Q: What does LDA on r2SCAN geometries give for the single Shockley fault with Zhdanov notation (4,2) on (0001) in SiC (silicon carbide) in P63mc, No. 186 (6H, Zhdanov sequence towards the Si face, 3% out-of-plane compression, work done against this fixed stress included) (remark: not checked against measurements)?
A: The fault energy per unit area is 3.2 mJ/m².

Task: estimate the DFT-r2SCAN result for the (111) coherent twin boundary in Si (silicon) in Fd-3m, No. 227 (εxx = εyy = +2%, with x and y in the plane) (remark: not checked against measurements).
Answer: fault energy per unit area 33.0 mJ/m²

Task: estimate the PBEsol on r2SCAN geometries result for the inversion domain boundary of Holt's type on (10-10) in InP in P63mc (after sliding sideways from the ideal structure) (remark: not checked against measurements).
Answer: fault energy per unit area 387 mJ/m²

Task: estimate the PBEsol on r2SCAN geometries result for the (111) coherent twin boundary in CdTe (cadmium telluride) in F-43m, No. 216 (rotational twin, p-type, carrier concentration 2×10^20 cm^-3) (remark: not checked against measurements).
Answer: fault energy per unit area 6.0 mJ/m²

Q: What does PBEsol on r2SCAN geometries give for the coherent twin boundary on (111) in Ge in Fd-3m (under 2% compressive biaxial strain in the plane) (remark: not checked against measurements)?
A: The fault energy per unit area is 21.7 mJ/m².